## NbO14Sb3Sr4 (Cm, #8)
HSE06 results
remark: doubtful: it includes the strain energy of another functional's geometry
energy of mixing ΔE_mix (reference states: Sr2Nb2O7 and Sr2Sb2O7, both in space group Cmc21): -6.255 meV/atom